DFT results

r2SCAN-D4//ωB97X-D3(BJ) run on gas-phase ion-pair formation e⁻ + nPrCHO → CH3CH2CH2CO⁺ + H⁻ + e⁻, parent molecule: butanal (remark: not checked against measurements) finished: Eth (thermochemical, 0 K) = 9.65 eV
ωB97M-V/SMD//B3LYP-D4 run on first intermediate in the aqueous cleavage of the Si-N bond of Si(OSiH3)2(OH)-NHSiH3 (a cluster model of silicon oxynitride) by F⁻, 3 further explicit waters, etchant at 1 mol/L, associative path; at this point: adduct finished: bond order (Wiberg) of the Si–N linkage to the departing fragment = 0.76, IAO atomic charge at the Si centre = 1.84 e, IAO partial charge of the leaving nitrogen atom = -1.18 e, Si–F Wiberg index for the newly created bond = 0.44
PBE0-D3(BJ)//ωB97X-D3(BJ) run on gas-phase dissociative ionization e⁻ + IrCp(CO)(PF3) → IrCp(PF3) + CO⁺ + 2 e⁻ (remark: not checked against measurements; a ground state's spin is unsure) finished: Eth (thermochemical, 0 K) = 17.18 eV
r2SCAN+rVV10 run on clean (110) surface of tungsten, reaction [C5H4N]* + Hf(OtBu)4 → OtBu* + [C5H4N]Hf(OtBu)3* (Hf(OtBu)4 = tetrakis(tert-butoxo)hafnium) at a full inhibitor layer of pyridine (bound by pyridine → C5H4N* + ½ H2; 4.7 per nm²), less one molecule per cell,, supercell area of 1.48 nm² (remark: not checked against measurements; from a constrained structure, not a true saddle) finished: ΔE‡ relative to the separated reactants = 2.54 eV, surface reaction barrier starting from the adsorbed state = 3.94 eV
HSE06 on r2SCAN geometries run on cubic SiC (3C, F-43m) doped with 7.6×10²⁰ cm⁻³ Te (1.56% of the Si sites), periodic charge-neutral doping, pristine r2SCAN lattice constants, SOC not included (remark: this method missed its lab check) finished: EF − E_VBM = 2.741 eV, electron Drude effective mass = 0.363 m_e, unscreened plasma frequency = 2.40 eV
r²SCAN run on InGaZnO4 (amorphous, low density, 4.75 g/cm³), O atom (neighbours In at 2.04 Å (which has 5 O), In at 2.06 Å (4 O), In at 2.14 Å (4 O); 2.99 Å from the defect) at interstitial H (charge -1; as H on metal; nearest metals In at 1.7 Å, In at 3.0 Å, Ga at 3.2 Å, In at 3.3 Å and Zn at 3.6 Å) (remark: such values missed their lab check; a learned potential made the glass; usually not the lowest form at this charge) finished: ¹⁷O quadrupole coupling constant (C_Q) = 5.63 MHz, electric field gradient asymmetry parameter = 0.25
r2SCAN on r2SCAN+rVV10 geometries run on pristine rhodium (111) substrate, surface Rh atom (bonded to 9 Rh, and to C of the adsorbate; 0.1 Å above the adsorbate-free surface's top heavy atom; one of 6 alike) beside reacted W(CO)6 (split into C4O4W (on Rh) and 2 × CO (on Rh)), at a coverage of 1.01/nm² (remark: other products may be lower) finished: ground-state partial charge on Rh from Bader analysis = 0.05 e, final-state Bader charge of Rh, including the core-hole charge = -0.08 e, spread of initial-state Rh 3d5/2 binding-energy shifts over like sites (maximum minus minimum) = 0.07 eV
a collision-limit estimate on ωB97M(2)//PBE0-D3(BJ) run on gas-phase reaction La(NCO)3 → La(NCO)2 + NCO (remark: not checked against measurements) finished: log10 of the upper limit to the high-pressure-limit rate constant (s⁻¹) at 200 °C = -37.5, log10 of the upper limit to the high-pressure-limit rate constant (s⁻¹) at 300 °C = -27.7, log10 of the upper limit to the high-pressure-limit rate constant (s⁻¹) at 400 °C = -20.8
r2SCAN ΔSCF on r2SCAN+rVV10 geometries run on bare Pd(111), surface Pd atom (bonded to 9 Pd, and to N of the adsorbate; 0.1 Å above the adsorbate-free surface's top heavy atom; one of 2 alike) beside the adsorbed product of the step SiMe3(NMe2) → SiMe3* + NMe2*, coverage 0.95 per nm² (remark: its lab check passed, but had no case like this; the product may have lower forms) finished: Pd 3d5/2 XPS peak position on a Fermi-referenced binding-energy scale calibrated with one measured line = 335.52 eV, Pd 3d5/2 core-level shift with respect to the substrate line = 0.44 eV, initial-state term of ΔEB(Pd 3d5/2) relative to the substrate line = 0.35 eV, relaxation contribution to the Pd 3d5/2 chemical shift with respect to the substrate peak = 0.09 eV
ωB97X-D3(BJ) run on vapor-phase ligand metathesis of TiBr4 with SiH2I2 giving TiBr3I and SiH2BrI finished: bond length r(Ti–Br) (reactant 1, reacting bond) = 2.30 Å, Mayer bond order in reactant 1 of the Ti–Br bond involved in the reaction = 1.24, net charge on the Ti atom in reactant 1 by Hirshfeld partitioning = 0.30 e, Si–I interatomic distance for the bond undergoing reaction in the second reactant = 2.41 Å, MBO of the reacting Si–I bond in reactant 2 = 1.18, Si Hirshfeld charge (reactant 2) = 0.24 e
LAK on r2SCAN geometries run on amorphous In-Ga-Zn oxide (In:Ga:Zn = 1:4:1), Ga atom (bonded to 4 O; 2.82 Å from the defect) at interstitial H (charge +1; as a hydroxyl; nearest metals In at 2.4 Å, Ga at 2.5 Å, Ga at 2.6 Å, Ga at 2.8 Å and Ga at 3.0 Å) (remark: such values missed their lab check; a learned potential made the glass) finished: gallium-71 quadrupolar coupling C_Q = -17.5 MHz
rev-vdW-DF2 run on SiHN(C(CH3)(NCH(CH3)2))(CH(CH3)2) on Si-terminated CoSi2(111) finished: d(N_ads–Si_surf), shortest = 1.93 Å, d(Si_ads–Co_surf), shortest = 2.21 Å, shortest silicon-silicon bond from adsorbate to surface = 2.31 Å, longest intra-adsorbate C-C bond length = 1.53 Å, maximum C-N bond length within the adsorbate = 1.50 Å, N-Si bond length of the adsorbed species = 1.84 Å